Calculated properties

According to r²SCAN, Pb5STe4 [R3m] has a directional harmonic mean hole mass ⟨1/mh*⟩⁻¹ of 0.797 m_e.

At the r²SCAN level, ordered WS1.5Se0.5 [Imm2, orthorhombic] (lattice fixed to that of Sn2S3Se) shows a DOS near EF (about ±0.4 eV) of 0.533 states/eV per atom.

At the HSE06 level, GaAl3P2As2 [Pmm2] (at 3 GPa) shows a theoretical min. direct gap of 2.064 eV.

According to EAM (force field), Co3Ta4 [P6/mmm, hexagonal] has a bulk modulus B0 of 154 GPa.

According to mBEEF, TiWS2Se2 [P3m1, trigonal] (remark: doubtful: it includes the strain energy of another functional's geometry) has an E_form of -0.85 eV atom⁻¹.

According to PBEsol, AgSc [Cmcm, orthorhombic] (remark: without LO-TO splitting) has a highest phonon wavenumber at q = 0 (without LO–TO splitting) of 202 1/cm.

According to r²SCAN, hexagonal CdSe (+1.5% strain applied along the [11-20] axis) has an a-axis length of 4.332 angstrom, a unit-cell parameter c of 7.053 angstrom, a mass density of 5.484 g cm⁻³, an average distance from each atom to its closest neighbor of 2.656 angstrom, a distance from selenium to the closest atom in its first coordination shell of 2.656 angstrom and a d_max from Se to its first coordination shell of 2.662 angstrom. In the lab, unstrained CdSe (hP4, P63mc) shows a = 4.31 Å. In the lab, unstrained CdSe (hexagonal, class 6mm, P63mc) shows a density of 5.68 g/cm³.

At the r²SCAN level, ScTe [P63/mmc, hexagonal] shows a DOS near EF (about ±0.2 eV) of 0.596 states/eV per atom.

At the rVV10 level, Sn2HfSSe5 [P3m1, trigonal] shows an E_form of -0.65 eV atom⁻¹.

At the HSE06 level, B3As2Sb [P3m1, trigonal] shows a theoretical electronic band gap of 1.31 eV.

At the HSE06 level, Al5As3Se3 [Pmm2, orthorhombic] shows a theoretical min. direct gap of 2.148 eV.

According to r²SCAN, AuY2O2 [I4/mmm, tetragonal] has an atomic volume of 17.8 Å3/atom.

According to r²SCAN, Zr3SeS [Cmcm, orthorhombic] has an atomic volume of 21.0 Å3/atom.

According to MACE-MPA-0 (machine-learned potential), HfV2B6 [P6/mmm] has a second-order elastic constant C44 of 228.3 GPa, a νH of 0.184, a polycrystalline longitudinal sound velocity of 8.816 km/s, an aggregate shear-wave velocity VS of 5.486 km/s and a Debye temperature derived from elastic moduli of 879.7 K.

According to r²SCAN, Pb4SSe2Te [C2/m] (remark: without LO-TO splitting) has a highest phonon wavenumber at q = 0 (without LO–TO splitting) of 172 1/cm.

According to TASK, WSrO4 [P2/c, monoclinic] has a theoretical electronic band gap of 4.21 eV.